amorphous Al2O3 on amorphous In3GaZn2O8, O vacancy with added H (charge +1; 0.8 Å into the amorphous In3GaZn2O8 from the interface; nearest its centre are H at 0.0 Å, Al at 1.7 Å and In at 2.0 Å) in a stack; PBEsol on HSE06 geometries (remark: atoms' shifts narrowly missed their lab check; one small model of the interface); defect-induced initial-state Al 2p core-level shift for one atom 3.4 Å from the defect center: 0.58 eV; defect-induced initial-state In 3d core-level shift for one atom 3.5 Å from the defect center: 0.21 eV; defect-induced initial-state O 1s core-level shift for one atom 3.6 Å from the defect center: 0.53 eV
amorphous SiO₂ with an amorphous Al₂O₃ overlayer, O vacancy with added 2 H (charge +2; 3.0 Å into the amorphous Al2O3 from the interface; nearest its centre are H at 1.4 Å, O at 1.9 Å and Al at 2.0 Å) in a stack; PBEsol on HSE06 geometries (remark: atoms' shifts narrowly missed their lab check; one small model of the interface); defect-induced initial-state Al 2p core-level shift for one atom 5.4 Å from the defect center: 0.74 eV
amorphous InGaZnO₄ with an amorphous Al₂O₃ overlayer, O vacancy with added S (charge +2; 5.6 Å into the amorphous Al2O3 from the interface; nearest its centre are S at 0.0 Å, O at 1.6 Å and Al at 2.3 Å) in a stack; PBEsol on HSE06 geometries (remark: atoms' shifts narrowly missed their lab check; one small model of the interface; includes a wider rearrangement of the stack); defect-induced initial-state Al 2p core-level shift for one atom 3.1 Å from the defect center: 0.63 eV; mean defect-induced chemical shift of the oxygen 1s binding energy (initial state, 2 atoms, lower-valued of 2 environments at 3.2 Å from the defect centre): 0.57 eV; initial-state O 1s core-level shift (CLS) in binding energy due to the defect for a single atom at 3.2 Å from its centre (higher in value of 2 inequivalent sites there): 1.01 eV; defect-induced Al 2p XPS binding energy shift in the initial-state approximation for the one atom of the lower-valued of 2 types located 3.2 Å from the center of the defect: 0.61 eV; initial-state Al 2p core-level shift (CLS) in binding energy due to the defect for a single atom at 3.2 Å from its centre (higher in value of 2 inequivalent sites there): 0.67 eV; initial-state O 1s core-level shift (CLS) in binding energy due to the defect for a single atom at 3.3 Å from its centre (3rd highest in value of 3 inequivalent sites there): 0.50 eV